Simulation summary

Crystal  Symmetry  System  Theory  Result  lab value
Y2Si7O2  R-3m  -  PBEsol  compression modulus 99 GPa  -
Ba3Bi2O  Cmcm  -  r²SCAN+rVV10  ΔR between polarizations at 633 nm 29 points; average interband ε2 from 800 to 2500 nm 3.7; average 700–1350 nm optical absorption per particle volume for a small spherical nanoparticle in water 14.7 μm² per μm³; average 400–700 nm optical absorption per particle volume for a small spherical nanoparticle in water 18.0 μm² per μm³  -
Mg3As2I12  P622  -  HSE06  computed bandgap 3.63 eV  -
MgO  Fm-3m  temperature: 300  PBEsol  phonon thermal conductivity κph in the best heat-conducting direction at 300 K (Boltzmann transport, PBEsol functional) 53.65 W/mK; average κL at 300 K without isotope scattering (PBEsol, phonon BTE) 60.92 W/mK; τ_4ph⁻¹/τ_tot⁻¹ of heat-carrying modes (300 K, BTE, PBEsol) 11.6 %; mean free path at which the normalised cumulative κph reaches 0.5 at 300 K in PBEsol BTE calculations 38.0 nm; κL along a at 300 K (PBEsol, phonon BTE) 53.65 W/mK; PBEsol phonon thermal conductivity in the b direction at 300 K from Boltzmann transport theory 53.65 W/mK  thermal conductivity = 34.3 W/(m K) (ceramic, 293 K, 3-7% porosity)
Re8CuAl5  P4mm  -  r2SCAN  mean atomic volume 14.0 Å³ per atom  -
KOH  Cmc21  -  r²SCAN+rVV10  density ρ 2.35 g/cc; ΔE vs. competing phases -185 meV/atom; E_coh per atom 3.52 eV per atom  KOH (P21/m): density = 2.06 g/cm³ (298 K), cohesive energy = 980.82 kJ/mol (298 K)
SrNb2O4  Pbcm  -  r2SCAN  density ρ 5.97 g/cc; E_coh per atom 6.61 eV per atom  -
Sr3LaCu2Al2O10  P21  -  r2SCAN  magnetic moment 0.00 μ_B/atom  -
Be2VN3  P1  -  r2SCAN  computed direct gap Eg^dir 2.14 eV  -
Ca4Sc3N5  R-3m  spin-orbit: if heavy  r2SCAN  r2SCAN resistivity of a square wire of width 8 nm at 300 K, including any spin-orbit correction 24.9 μΩ·cm  -
BeS  Cmc21  -  HSE06  magnetic moment 0.00 μ_B/atom  -
ScMoN2(10-10) surface  P63/mmc  -  r2SCAN  specific surface energy 1.26 J m⁻²  -